Simulation summary

We ran HSE06 on missing O atom near the interface of amorphous ZrO2 with amorphous Al2O3 (at a depth of 1.9 Å in amorphous Al2O3 from interface 1, 3-fold coordinated by Al, E_F = E_VBM of a-ZrO2, relative to molecular O2) (remark: one site in one model; not converged with the cell's size; a lower structure may be missing; not checked against measurements) and found that its E^f (q = +2) is -2.79 eV.